DFT results

crystal & case & theory & remark & change in zero-point energy on sublimation [kJ/mol] \\
\hline
solid Hf(C5H4Me)2Cl2 & crystal of discrete molecules packed in Pnma, primitive cell of 4 f.u. & rev-vdW-DF2 & this method missed its lab check on differences between like compounds & -3.6 \\